Simulation summary

lithium hexafluorotantalate (space group R-3, no. 148), F self-interstitial by r2SCAN with HSE06 band edges => transition level above valence band (+1/0) 1.44 eV, transition level below conduction band (+1/0) 7.17 eV, transition level above valence band (0/-1) 3.28 eV, transition level below conduction band (0/-1) 5.33 eV